{"formula": "trigonal SrZn2P2 (strontium zinc phosphide)", "sg": "P-3m1, trigonal", "case": "(11-20) face, slab thickness = 4.0 Å", "xc": "HLE16", "electron affinity [eV]": 2.73}
{"formula": "monoclinic ordered ZrS1.75Se0.25", "sg": "Cm, monoclinic", "case": "free-standing 2D crystal, number of layers: 2", "xc": "r²SCAN+D3(BJ)", "electron affinity [eV]": 5.30}
{"formula": "(100)-oriented tetragonal Cs2GeCl5Br surface", "sg": "I4mm, tetragonal", "case": "slab thickness = 14.7 Å", "xc": "MS1", "electron affinity [eV]": 4.41}
{"formula": "ZnHfN2", "sg": "P3m1", "case": "(11-20) surface, 4.8 Å film", "xc": "vdW-DF2", "electron affinity [eV]": 2.48}
{"formula": "orthorhombic BiMnO3 (bismuth manganese oxide)", "sg": "Pnma, orthorhombic", "case": "(100) face, slab thickness = 11.2 Å", "xc": "DFT (r2SCAN)", "electron affinity [eV]": 4.72}
{"formula": "(010)-oriented monoclinic Zr2N2O surface", "sg": "C2/m, monoclinic", "case": "slab thickness = 4.3 Å", "xc": "DFT (PBEsol)", "electron affinity [eV]": 2.48}
{"formula": "tetragonal LiYF4 (lithium yttrium fluoride)", "sg": "I4_1/a, tetragonal", "case": "(001) face, slab thickness = 10.7 Å", "xc": "MGGAC", "electron affinity [eV]": 1.19}
{"formula": "RbIn4I5", "case": "(100) film, about 11 Å thick ({310} on the underlying cubic axes), with Tl for the outermost In", "xc": "hybrid DFT (HSE06)", "electron affinity [eV]": 2.29}
{"formula": "(110)-oriented orthorhombic Cu2CdSiS2Te2 surface", "sg": "Fmm2, orthorhombic", "case": "slab thickness = 11.5 Å", "xc": "HSEsol", "electron affinity [eV]": 3.98}
{"formula": "(100)-oriented tetragonal ordered GaAs0.6Sb0.4 surface", "sg": "I-4m2, tetragonal", "case": "slab thickness = 4.1 Å", "xc": "DFT (r2SCAN)", "electron affinity [eV]": 3.88}
{"formula": "NaCdAs", "sg": "F-43m", "case": "(110) surface, 9.2 Å film", "xc": "r²SCAN+rVV10", "electron affinity [eV]": 3.16}
{"formula": "Cd2Hg3Te5", "sg": "Imm2", "case": "(100) surface, 4.6 Å film", "xc": "PBEsol+D3", "electron affinity [eV]": 3.35}
{"formula": "(010)-oriented orthorhombic CdSiN2 surface", "sg": "Pna2_1, orthorhombic", "case": "slab thickness = 13.3 Å", "xc": "DFT (PBEsol)", "electron affinity [eV]": 4.21}
{"formula": "(11-20)-oriented trigonal SrAlSiH surface", "sg": "P3m1, trigonal", "case": "slab thickness = 16.8 Å", "xc": "hybrid DFT (HSE06)", "electron affinity [eV]": 3.17}
{"formula": "monoclinic CaZnAs (calcium zinc arsenide)", "sg": "C2/m, monoclinic", "case": "(010) face, slab thickness = 10.5 Å", "xc": "TM", "electron affinity [eV]": 3.04}
{"formula": "In7GaSe5S3", "case": "free-standing 2D crystal", "xc": "hybrid DFT (HSE06)", "remark": "doubtful", "electron affinity [eV]": 4.12}